crystal; symmetry; case; functional; remark; result
LiB26N26; R-3, No. 148; -; r2SCAN+D4; the magnetic order is undecided; net magnetization 0.02 Bohr magnetons per atom
BeB2O4; Cc, No. 9; -; HSE; -; formation energy from the elements -2.60 eV per atom
Pb2InTe2I; Cmcm; -; r²SCAN; -; net magnetization 0.00 Bohr magnetons per atom
RbNbW2O9; Cmm2, No. 35; (110) facet; r²SCAN; -; ionisation energy 6.61 eV
SrCa3LuYHf8Cu3Te6; I4/mmm, No. 139; -; GGA-PBEsol; -; "G-modulus 30 GPa; modulus of elasticity in tension 78 GPa"
BC18OF15; P-1, No. 2; -; r2SCAN+rVV10; -; net magnetization 0.00 Bohr magnetons per atom
B13C3N12; P-6; -; HSE; -; calculated minimum direct energy gap 1.40 eV
V12ReOs3; Pm-3m, No. 221; -; GGA-PBEsol; -; calculated VBM–CBM gap 0.00 eV
Hg2Cd; P63/mmc, No. 194; -; r2SCAN+rVV10; -; net magnetization 0.00 Bohr magnetons per atom
TiW3C4; R-3m, No. 166; (10-14) facet; r²SCAN; -; surface formation energy 2.74 J/m²
BaTi4O6; P4/mmm, No. 123; -; r2SCAN+U; -; atomic volume 12.2 Å³ per atom
KCuMgTe2; P3m1, No. 156; -; HSE06 with spin-orbit coupling; -; calculated VBM–CBM gap 1.74 eV
RhInSn; Fmmm; -; r²SCAN; -; "G-modulus 48 GPa; modulus of elasticity in tension 124 GPa"
MnCoAs2; P-6m2, No. 187; -; r²SCAN; -; calculated VBM–CBM gap 0.00 eV
Mg2(O2)Cl2; P-3m1; -; r2SCAN+rVV10; -; atomic volume 15.4 Å³ per atom
Hf9C6As4; P-3m1; -; GGA-PBEsol; -; atomic volume 14.7 Å³ per atom
SnV2I6; R3m, No. 160; -; r2SCAN+rVV10; -; atomic volume 35.0 Å³ per atom
K2Au3Si4O8; P-1, No. 2; -; r²SCAN; -; net magnetization 0.00 Bohr magnetons per atom
Rb2Ba2SeS2; R-3m, No. 166; -; HSE; -; "calculated minimum direct energy gap 3.31 eV; calculated band gap with SOC 3.17 eV; mass per unit volume 3.89 g/cm³; formation energy with respect to competing phases 102 meV per atom"
Cu3MoAsSe3; Imm2, No. 44; -; r²SCAN; -; net magnetization 0.00 Bohr magnetons per atom
α-SrCr2O4; -; -; r2SCAN+U; -; "G-modulus 63 GPa; modulus of elasticity in tension 164 GPa"
Sc2W3C5; R-3m, No. 166; (10-110) facet, slab: large; r²SCAN; -; r2SCAN-calculated hydrogen adsorption energy ΔE_H -0.55 eV
Ni3OsAs4Se4; P1; -; OFR2; -; "mass per unit volume 8.16 g/cm³; Fermi-level density of states 0.53 per eV per atom"
LaNb2Al4; I4/mmm, No. 139; -; r²SCAN; -; incompressibility 105 GPa